hybrid DFT (HSE06) gives the (10-10) surface of Hf3C2N (P-3m1) (5.6 Å film) a calculated electronic band gap of 0.0 eV.
hybrid DFT (HSE06) gives a (001)-oriented film of Ir2Ni intermetallic (~12 Å thick ({110} of the parent cubic lattice), outermost Ir replaced by Pd) a calculated electronic band gap of 0.0 eV.
DFT (PBEsol) gives a (010)-oriented film of MnIr5 intermetallic (roughly 11 angstroms thick) a calculated electronic band gap of 0.0 eV.
hybrid DFT (HSE06) gives a (10-11) slab of hexagonal MgCu6Zn6 intermetallic (P6/mmm) (7.6 Å thick layer) a calculated electronic band gap of 0.0 eV.
HSEsol predicts that rhombohedral Hg2Cd2STe3 (R3m) has a calculated electronic band gap of 0.0 eV.
rev-vdW-DF2 predicts that HfZr2S2Se4 (Cm) has a calculated electronic band gap of 0.5 eV.
hybrid DFT (HSE06) gives triclinic Sr2Ca3IrPd intermetallic (P-1) a calculated electronic band gap of 0.0 eV.
hybrid DFT (HSE06) predicts that a (110) slab of tetragonal AgCu intermetallic (P4/mmm) (6.1 Å thick layer) has a calculated electronic band gap of 0.0 eV.
HISS gives BaMg2AgZn (I4mm) a calculated electronic band gap of 0.0 eV.
hybrid DFT (HSE06) predicts that a (110) slab of tetragonal MnFePtNi3 intermetallic (P4mm) (7.4 Å thick layer) has a calculated electronic band gap of 0.0 eV.
HSE12s predicts that hexagonal Hf4C2AsTe(11-20) surface (P-6m2) (6.9 Å thick layer) has a calculated electronic band gap of 0.0 eV.
HSE12s predicts that tetragonal cesium tantalum oxide Cs3TaO4(100) surface (I-42m) (9.2 Å thick layer) has a calculated electronic band gap of 3.7 eV.
DFT-LDA gives monoclinic Si2CGe(100) surface (C2) (12.0 Å thick layer) a calculated electronic band gap of 0.2 eV.
DFT (PBEsol) predicts that a (100) slab of tetragonal VPd intermetallic (P4/nmm) (4.6 Å thick layer) has a calculated electronic band gap of 0.0 eV.
hybrid DFT (HSE06) gives the (11-20) surface of NiCu4Al2 (R3m) (6.6 Å film) a calculated electronic band gap of 0.0 eV.
r2SCAN+SOC predicts that a (110) slab of tetragonal Hf2AgCu intermetallic (P4mm) (14.1 Å thick layer) has a calculated electronic band gap of 0.0 eV.